Simulation summary

Formula  Case  Theory  Remark  Result
amorphous SiO₂ network  one CO2 molecule  PBE0-D3(BJ) on r2SCAN+rVV10 geometries  not checked against measurements; a learned potential made the glass  E_sol (most stable site, vs. free gas, < 0 if bound, median of 5 cells) -0.42 eV
amorphous Si₄O₅N₂ network  one N2 molecule  r2SCAN+rVV10  not checked against measurements; a learned potential made the glass  E_sol (most stable site, vs. free gas, < 0 if bound, median of 5 cells) -0.11 eV; zero-point-corrected solution energy at the lowest-energy site (gas-phase reference, negative when bound, median over 5 cells) -0.06 eV
BPSG with an atomic ratio B:P:Si = 3:2:14 (modeled as Si₂₈B₆P₄O₇₅)  one NO molecule  rev-vdW-DF2 on r2SCAN+rVV10 geometries  not checked against measurements; the glass is a bond-switching model; the search can miss sites where the gas takes an electron or reacts  E_sol (most stable site, vs. free gas, < 0 if bound, median of 5 cells) -0.30 eV
hydrogenated amorphous silicon carbon nitride (SiCN:H) with 21 at.% H (model composition Si₄₆N₃₂C₂₆H₂₈)  one Kr atom  rev-vdW-DF2 on r2SCAN+rVV10 geometries  not checked against measurements; the glass is a bond-switching model; in some cells counted from a lower form of the glass  E_sol (most stable site, vs. free gas, < 0 if bound, median of 5 cells) -0.25 eV
organosilicate glass (SiCOH) with one methyl group to three Si (modelled as Si30C10O55H30)  one CH4 molecule  r2SCAN+rVV10  not checked against measurements; the glass is a bond-switching model  E_sol (most stable site, vs. free gas, < 0 if bound, median of 5 cells) -0.29 eV; zero-point-corrected solution energy at the lowest-energy site (gas-phase reference, negative when bound, median over 5 cells) -0.25 eV
hydrogenated amorphous silicon, with 10% H (modelled as H12Si108)  one CO molecule  r2SCAN+rVV10  not checked against measurements; a learned potential made the glass; for the intact gas, which may also react with the glass  E_sol (most stable site, vs. free gas, < 0 if bound, median of 5 cells) -0.03 eV; zero-point-corrected solution energy at the lowest-energy site (gas-phase reference, negative when bound, median over 5 cells) 0.00 eV
porous organosilicate glass (SiCOH) with two methyl groups to three Si (modelled as Si27C18O45H54)  one Kr atom  r2SCAN+rVV10  not checked against measurements; the glass is a bond-switching model  E_sol (most stable site, vs. free gas, < 0 if bound, median of 5 cells) -0.22 eV; zero-point-corrected solution energy at the lowest-energy site (gas-phase reference, negative when bound, median over 5 cells) -0.22 eV
phosphosilicate glass with one P to eight Si (modelled as Si32P4O74)  one Cl2 molecule  rev-vdW-DF2 on r2SCAN+rVV10 geometries  not checked against measurements; the glass is a bond-switching model  E_sol (most stable site, vs. free gas, < 0 if bound, median of 5 cells) -0.35 eV
fluorosilicate glass (SiOF) with 7% F (modelled as Si36F8O68)  one triplet O2 molecule  rev-vdW-DF2 on r2SCAN+rVV10 geometries  not checked against measurements; the glass is a bond-switching model; the search can miss sites where the gas takes an electron or reacts  E_sol (most stable site, vs. free gas, < 0 if bound, median of 5 cells) -0.25 eV
hydrogenated amorphous silicon carbon nitride (SiCN:H) with 39 at.% H (model composition Si₃₆N₂₂C₂₈H₅₄)  one H2O molecule  r2SCAN+rVV10  not checked against measurements; the glass is a bond-switching model; for the intact gas, which may also react with the glass  E_sol (most stable site, vs. free gas, < 0 if bound, median of 5 cells) -0.61 eV; zero-point-corrected solution energy at the lowest-energy site (gas-phase reference, negative when bound, median over 5 cells) -0.51 eV
amorphous SiOCN with 11 at.% H (Si₄₀O₄₀N₁₈C₁₀H₁₄ model)  one HF molecule  r2SCAN on r2SCAN+rVV10 geometries  not checked against measurements; the glass is a bond-switching model; for the intact gas, which may also react with the glass  E_sol (most stable site, vs. free gas, < 0 if bound, median of 5 cells) -0.62 eV
amorphous ZrO₂ network  one Ar atom  r2SCAN on r2SCAN+rVV10 geometries  not checked against measurements; a learned potential made the glass  E_sol (most stable site, vs. free gas, < 0 if bound, median of 5 cells) 1.60 eV
OSG (SiCOH) with one methyl group per Si atom (modeled as Si₂₂C₂₂O₃₃H₆₆)  one NH3 molecule  PBE0-D3(BJ) on r2SCAN+rVV10 geometries  not checked against measurements; the glass is a bond-switching model  E_sol (most stable site, vs. free gas, < 0 if bound, median of 5 cells) -0.38 eV
a-SiC:H (42 at.% H, Si₄₀C₄₄H₆₀)  one HF molecule  PBE0-D3(BJ) on r2SCAN+rVV10 geometries  not checked against measurements; the glass is a bond-switching model  E_sol (most stable site, vs. free gas, < 0 if bound, median of 5 cells) -0.37 eV